DFT results

Task: estimate the r²SCAN result for Ga4PtPd3 (R3, No. 146) (remark: metallic, and in good metals electrons carry most of the heat).
Answer: bulk over shear modulus 2.61, longitudinal sound speed 4.62 km/s, transverse sound speed 2.33 km/s, mean sound speed 2.61 km/s, Debye temperature 317 K and minimum lattice thermal conductivity 0.86 W/(m K)

Task: estimate the r²SCAN result for Bi2SnPd7P2 (I4/mmm, No. 139) (remark: metallic, and in good metals electrons carry most of the heat).
Answer: bulk over shear modulus 3.22, longitudinal sound speed 4.13 km/s, transverse sound speed 1.93 km/s, mean sound speed 2.18 km/s, Debye temperature 242 K and minimum lattice thermal conductivity 0.62 W/(m K)